Compound  Symmetry  Case  Functional  Remark  Result
ScRhTe  F-43m  -  r²SCAN  -  formation energy -1.21 eV/atom
LiAg₃TiS₄  P-43m  -  GGA-PBEsol  -  mean electronic relative permittivity 6.071; long-wavelength refractive index (mean over directions) 2.464; birefringence (extraordinary less ordinary index) 0.000
MgAg2GeS4  I-42m  -  r²SCAN  -  lowest optical phonon at the zone centre (negative if imaginary) 49.64 cm⁻¹
TiRh₂Ge₂  I4/mmm  (001) plane strained biaxially by +1%  DFT-LDA  -  density of states within about 0.2 eV of the Fermi level 0.629 states/eV per atom
HfPt₂S₃Se₃  P3m1  -  HISS  -  computed smallest direct gap 1.849 eV
Ag3AsSe4  P-43m  -0.8% biaxial strain in the (111) plane  PET-OMAD-S (machine-learned potential)  without LO-TO splitting  highest zone-center phonon 231 cm-1
Rb₃RhH₆  Fm-3m  ε = -2.4% along [110], all other strain components zero  optB86b-vdW  -  computed smallest direct gap 3.017 eV
Sc₂P  P4/nmm  -  HSE  -  formation energy -1.15 eV/atom
delafossite PdCoO2  R-3m  -0.8% biaxial strain in the (10-10) plane  PET-OMat-S (machine-learned potential)  -  volume 10.4 Å³/atom
K₃RbZnAs₂  R3m  -  HSE  -  computed band gap 1.34 eV
BaMgO2  Pnma  -  rigid-ion Morse (force field)  -  shear modulus (Hill average) 36.68 GPa; Young's modulus (Hill average) 95.41 GPa; energy relative to the P4/nmm structure 29.65 meV/atom; Poisson's ratio (Hill average) 0.300; longitudinal speed of sound in a polycrystal 5.024 km/s; transverse speed of sound in a polycrystal 2.683 km/s
Sn₂Ge₃C  Cm  -  DFT-LDA  -  computed band gap 0.00 eV